* antiparallel bilayer of GaSe-type AlSe on HfSe2 in AbC BaaB stacking, sites lettered from the bottom, anions in capitals, strained to a common lattice: rev-vdW-DF2 (remark: not checked against measurements) valence band maximum relative to the vacuum above -5.695 eV, conduction band minimum relative to the vacuum above -5.174 eV